DFT results

compound, system, method, remark, result
β-Si3N4(0001) with a NH2 coverage of 6.0 nm⁻² and a NH coverage of 6.0 nm⁻², "etch step (*N)2(*NH)Si(NH2) + HBr(g) → (*N)2(*NH)SiBr + NH3(g) (HBr replacing NH2), 1.50 nm² cell", ωB97M-V//r2SCAN+rVV10 with a CCSD(T) cluster correction, r2SCAN+rVV10 missed its lab check on barriers; a higher saddle may lie on the way; the saddle covers only a later part of the step, ΔE‡ relative to the initial state 1.95 eV; transition-state energy relative to the separated reactants 0.94 eV
"Si(100)-(2×1), with one NH2 and one H on each dimer, and every NH2 on the same side of the row", "etch step (*Si)2(*SiH)Si(NH2) + H2O(g) + H2O(g) → (*Si)2(*SiH)Si(OH) + H2O(g) + NH3(g) (H2O replacing NH2, with a second H2O as the proton's relay), 1.18 nm² cell", RPBE//r2SCAN+rVV10, r2SCAN+rVV10 missed its lab check on barriers, "forward barrier from the adsorbed state 1.02 eV; transition-state energy relative to the separated reactants 0.66 eV; backward activation energy E_a,b (adsorbed products as reference) 0.91 eV"
ZnF2(110), "ligand transfer F* + AlCl(CH3)2 → CH3* + AlFCl(CH3), which hands CH3 to a top Zn atom (originally bonded to 5 F), 1.65 nm² cell", RPBE//r2SCAN+rVV10, r2SCAN+rVV10 missed its lab check on barriers; a higher saddle may lie on the way, "activation energy E_a, referenced to the adsorbed state 0.07 eV; transition-state energy relative to the separated reactants -0.32 eV; transition-state energy relative to the adsorbed products 0.04 eV; E_a,overall (largest rise from any state to a later one, incl. desorption) 0.66 eV"
α-cristobalite SiO2(101) with 4.9 Q3 silanols (single Si-OH) per nm², "reaction O-H* + AlMe2Cl → O-AlMeCl* + CH4 (first ligand exchange), 1.63 nm² cell", HSE06-D3(BJ)//r2SCAN+rVV10, r2SCAN+rVV10 missed its lab check on barriers, "E_a (relative to the adsorbed state) 0.70 eV; transition-state energy relative to the separated reactants -0.79 eV; energy barrier of the reverse surface reaction, from adsorbed products 2.16 eV"